Calculated properties

When two GaSe-type AlS layers stacked antiparallel in the AbbA BaaB sequence (sites labeled bottom to top, uppercase for anions and lowercase for cations) is calculated with rev-vdW-DF2 (remark: not checked against measurements), the interlayer spacing between the facing atomic planes is 3.192 Å, the interlayer shear mode of rigid layers is 19.7 cm-1 and the interlayer breathing mode of rigid layers is 41.5 cm-1.
When a bilayer of GaSe-type Ga2SSe (S-Ga-Ga-Se from the bottom) on H-MoTe2 in AbA BccB stacking (stacking sequence read from the bottom up, capital letters denote anions, lattice-matched by strain) is calculated with r2SCAN+rVV10 (remark: not checked against measurements), the interlayer spacing between the facing atomic planes is 3.364 Å, the electrostatic potential step (vacuum above minus below) is 220.5 mV, the interlayer shear mode of rigid layers is 15.0 cm-1, the interlayer breathing mode of rigid layers is 25.2 cm-1 and the electron transfer from the lower layer to the upper is 0.54 ×10¹² cm⁻².
We ran rev-vdW-DF2 on a bilayer of GaSe-type GaInTe2 (Te-Ga-In-Te from the bottom) on GaSe-type GaInTe2 (Te-In-Ga-Te from the bottom) in AbbA BaaB stacking (sites lettered from the bottom, anions in capitals) (remark: not checked against measurements; sensitive to the choice of valence shells) and found that its interlayer spacing between the facing atomic planes is 3.408 Å.
We ran DFT-LDA on a bilayer of H-WSeTe (Se-W-Te from the bottom) in AbA BcB stacking (sites labeled bottom to top, uppercase for anions and lowercase for cations) (remark: not checked against measurements) and found that its interlayer spacing between the facing atomic planes is 3.173 Å, its electrostatic potential step (vacuum above minus below) is 1159.6 mV, its interlayer shear mode of rigid layers is 17.0 cm-1 and its interlayer breathing mode of rigid layers is 24.6 cm-1.
We ran optB86b-vdW on two GaSe-type AlSe layers stacked antiparallel in the AbbA BaaB sequence (sites labeled bottom to top, uppercase for anions and lowercase for cations) (remark: not checked against measurements; sensitive to the choice of valence shells) and found that its interlayer spacing between the facing atomic planes is 3.304 Å.
We ran r2SCAN+rVV10 on monolayer MgCl₂ on monolayer ZrS₂ in antiparallel AbC AcB stacking (stacking sequence read from the bottom up, capital letters denote anions, lattice-matched by strain) (remark: not checked against measurements) and found that its interlayer spacing between the facing atomic planes is 3.089 Å, its electrostatic potential step (vacuum above minus below) is 79.2 mV, its interlayer shear mode of rigid layers is 20.1 cm-1, its interlayer breathing mode of rigid layers is 41.2 cm-1 and its electron transfer from the lower layer to the upper is -2.06 ×10¹² cm⁻².
We ran optB86b-vdW on a bilayer of GaSe-type Ga2SSe (S-Ga-Ga-Se from the bottom) on PtSe2 in AbC AccA stacking (sites lettered from the bottom, anions in capitals, strained to a common lattice) (remark: not checked against measurements; sensitive to the choice of valence shells) and found that its interlayer spacing between the facing atomic planes is 3.041 Å.
When a bilayer of MoSiGeN4 (N-Si-N-Mo-N-Ge-N from the bottom) in AbBcBbA CaAbAaC stacking (sites labeled bottom to top, uppercase for anions and lowercase for cations) is calculated with r2SCAN+rVV10, the interlayer spacing between the facing atomic planes is 2.916 Å, the interlayer shear mode of rigid layers is 18.5 cm-1 and the interlayer breathing mode of rigid layers is 30.6 cm-1.
We ran optB86b-vdW on a ZrSSe (Se-Zr-S from the bottom) on PtSe₂ bilayer in AbC AbC stacking (stacking sequence read from the bottom up, capital letters denote anions, lattice-matched by strain) (remark: not checked against measurements; sensitive to the choice of valence shells) and found that its interlayer spacing between the facing atomic planes is 2.866 Å.
When a heterobilayer of SnSSe over SnSe₂, stacked AbC AcB, with atomic planes S, Sn, Se from the bottom up in the upper layer (stacking sequence read from the bottom up, capital letters denote anions, lattice-matched by strain) is calculated with DFT-LDA (remark: not checked against measurements), the interlayer spacing between the facing atomic planes is 2.750 Å, the electrostatic potential step (vacuum above minus below) is 207.7 mV, the interlayer shear mode of rigid layers is 19.9 cm-1 and the interlayer breathing mode of rigid layers is 31.6 cm-1.
When double-layer WSi₂N₄ with no interlayer rotation and AbBcBbA BcCaCcB stacking order (anion sites in capitals, lowest plane first, at a biaxial strain of +2%) is calculated with rev-vdW-DF2 (remark: not checked against measurements), the interlayer spacing between the facing atomic planes is 2.986 Å, the electrostatic potential step (vacuum above minus below) is 175.5 mV, the interlayer shear mode of rigid layers is 16.0 cm-1, the interlayer breathing mode of rigid layers is 27.5 cm-1 and the mean electrostatic potential at the upper layer's atoms minus the lower's is 171.3 mV.
We ran optB86b-vdW on a bilayer of BiTeBr (Br-Bi-Te from the bottom) on BiTeBr (Te-Bi-Br from the bottom) in AbC AbC stacking (sites labeled bottom to top, uppercase for anions and lowercase for cations) (remark: not checked against measurements; sensitive to the choice of valence shells) and found that its interlayer spacing between the facing atomic planes is 2.933 Å.
When AbA BcB-stacked Janus bilayer MoSSe (Se-Mo-S/S-Mo-Se) (anion sites in capitals, lowest plane first, at a biaxial strain of -4%) is calculated with DFT-LDA (remark: not checked against measurements), the interlayer spacing between the facing atomic planes is 2.919 Å, the electrostatic potential step (vacuum above minus below) is -84.3 mV, the interlayer shear mode of rigid layers is 22.3 cm-1, the interlayer breathing mode of rigid layers is 32.4 cm-1, the splitting of the top two valence bands at K is 86 meV and the mean electrostatic potential at the upper layer's atoms minus the lower's is -80.3 mV.
We ran r2SCAN+rVV10 on a HfSSe (Se-Hf-S from the bottom) on ZrS₂ bilayer in AbC AbC stacking (stacking sequence read from the bottom up, capital letters denote anions, lattice-matched by strain) (remark: not checked against measurements) and found that its interlayer spacing between the facing atomic planes is 3.061 Å, its electrostatic potential step (vacuum above minus below) is 67.4 mV, its interlayer shear mode of rigid layers is 18.2 cm-1, its interlayer breathing mode of rigid layers is 34.7 cm-1 and its electron transfer from the lower layer to the upper is -0.88 ×10¹² cm⁻².
When double-layer WGe₂N₄ with no interlayer rotation and AbBcBbA BcCaCcB stacking order (sites labeled bottom to top, uppercase for anions and lowercase for cations) is calculated with DFT-LDA (remark: not checked against measurements), the interlayer spacing between the facing atomic planes is 2.846 Å, the electrostatic potential step (vacuum above minus below) is 124.4 mV, the interlayer shear mode of rigid layers is 14.6 cm-1, the interlayer breathing mode of rigid layers is 22.2 cm-1 and the mean electrostatic potential at the upper layer's atoms minus the lower's is 121.9 mV.
When a bilayer of WSiGeN4 (N-Ge-N-W-N-Si-N from the bottom) on WSiGeN4 (N-Si-N-W-N-Ge-N from the bottom) in AbBcBbA BaAcAaB stacking (sites lettered from the bottom, anions in capitals) is calculated with DFT-LDA (remark: not checked against measurements), the interlayer spacing between the facing atomic planes is 2.762 Å, the interlayer shear mode of rigid layers is 19.3 cm-1 and the interlayer breathing mode of rigid layers is 26.2 cm-1.